Computed values

beta-Ga2O3 (C2/m, monoclinic), complex formed by sulfur at the oxygen position and an oxygen vacancy (SO–VO), O sites with 3 Ga ligands, mean bond length 1.91 Å, and 3 Ga ligands, mean bond length 1.91 Å, net spin moment 1 μB when the charge is +1 and 0 μB when it is 0, metastable geometry at charge 0 by hybrid DFT (HSE06) (remark: one charge is never the lowest (negative U); the host also self-traps holes; such barriers missed their lab check, and real ones can be far lower) -> classical hole capture barrier at charge 0 from the configuration coordinate diagram 0.47 eV, ΔE_b for h⁺ capture (Marcus), initial charge state 0 0.41 eV
α-quartz SiO2 (P3221), Mg on Si's site next to P on Si's site, net spin 1 μB at charge +2 and 0 μB at charge +1 by DD-r2SCAN (remark: it has rearranged away from the named sites; such barriers missed their lab check, and real ones can be far lower) -> classical hole capture barrier at charge +1 from the configuration coordinate diagram 0.10 eV, ΔE_b for h⁺ capture (Marcus), initial charge state +1 0.06 eV
monoclinic HfO2, complex formed by barium at the hafnium position and fluorine at the oxygen position (BaHf–FO), at the O site with 3 Hf neighbors (average distance 2.08 Å), spin moment 0 μB in the +1 charge state and 1 μB in the 0 charge state by DFT (r2SCAN) (remark: one charge is never the lowest (negative U); the carrier changes its orbital on the way; from an extrapolated curve; such barriers missed their lab check, and real ones can be far lower) -> classical barrier to electron trapping by the defect in charge state +1, from configuration-coordinate curves 0.01 eV, Marcus-theory energy barrier to electron capture, initial charge +1 0.00 eV